SevenNet-l3i5 (machine-learned potential) predicts that a (112̄0) slab of 2H-silicon carbide in No. 186 (9.2 Å film, hydrogen-capped) has a surface formation energy with respect to the bulk and H₂ molecules of -0.103 J/m^2.

DFT (PBEsol) predicts that a (001) slab of SiGe in No. 12 (13.4 Å film, hydrogen-capped) has a surface formation energy with respect to the bulk and H₂ molecules of 0.385 J/m^2.

revPBE predicts that the (0001) surface of 4H-Ge in P63/mmc (20.0 Å film, hydrogen-capped) (remark: doubtful: it includes the strain energy of another functional's geometry) has a surface formation energy with respect to the bulk and H₂ molecules of 0.260 J/m^2.

DFT (PBE) gives a (101̄0) slab of hexagonal diamond silicon (16.6 Å film, hydrogen-capped) a surface formation energy with respect to the bulk and H₂ molecules of 0.117 J/m^2.

SevenNet-0 (machine-learned potential) predicts that a (001) slab of GeSi₃ in No. 63 (7.8 Å film, hydrogen-capped) has a surface formation energy with respect to the bulk and H₂ molecules of 0.036 J/m^2.

DFT (PBEsol) predicts that a (010) slab of SnSi₂Ge₃ in No. 44 (6.1 Å film, hydrogen-capped) has a surface formation energy with respect to the bulk and H₂ molecules of 0.247 J/m^2.

DFT (r2SCAN) gives the (11-20) surface of Ge2Si in P3m1 (7.9 Å film, hydrogen-capped) (remark: doubtful: it includes the strain energy of another functional's geometry) a surface formation energy with respect to the bulk and H₂ molecules of 0.269 J/m^2.

PET-OMat-S (machine-learned potential) gives a (0001) slab of SnGe in No. 166 (7.2 Å film, hydrogen-capped) a surface formation energy with respect to the bulk and H₂ molecules of 0.351 J/m^2.

DFT (PBEsol) gives a (100) slab of SnSi₃ in No. 31 (8.1 Å film, hydrogen-capped) a surface formation energy with respect to the bulk and H₂ molecules of 0.200 J/m^2.

PBE+D3(BJ) gives a (112̄0) slab of Sn₃Ge in No. 156 (6.8 Å film, hydrogen-capped) a surface formation energy with respect to the bulk and H₂ molecules of 0.550 J/m^2.

SevenNet-l3i5+D3(BJ) (machine-learned potential) predicts that a (001) slab of SiSn in No. 51 (18.3 Å film, hydrogen-capped) has a surface formation energy with respect to the bulk and H₂ molecules of 1.463 J/m^2.

MACE-MPA-0 (machine-learned potential) gives a (110) slab of diamond (carbon) (6.3 Å film, hydrogen-capped) a surface formation energy with respect to the bulk and H₂ molecules of -1.553 J/m^2.

PBE+D3 gives a (101̄0) slab of wurtzite tin carbide in No. 186 (15.4 Å film, hydrogen-capped) (remark: doubtful: it includes the strain energy of another functional's geometry) a surface formation energy with respect to the bulk and H₂ molecules of -0.017 J/m^2.

AM05 gives a (311) slab of diamond cubic tin (12.0 Å film, hydrogen-capped) a surface formation energy with respect to the bulk and H₂ molecules of 0.456 J/m^2.